First-principles data

orthorhombic MnGeO4 (Cmmm, orthorhombic), (100) facet, terminated by O over MnGeO2 / r2SCAN+U / moment within spheres of topmost atoms (Mn) 2.61 μB
cassiterite (stannic oxide), F_{O}-Sb_{Sn} associate / PBE0 / binding energy (positive if they attract) (F_O(+1) + Sb_Sn(+1) → F_O–Sb_Sn(+2)) -0.62 eV
monoclinic pentavanadium octasulfide (V5S8) (C2/m, monoclinic), (11-1) facet, terminated by S over S and V, from the bulk band edges / r2SCAN / ionization energy 5.6 eV
K2Mg2Si2O7 (P-31m), (0001) surface, ending in half a plane of K2O over Si / r2SCAN / outer atoms move out from slab middle (K) -0.04 Å / outer atoms move out from slab middle (O) 0.00 Å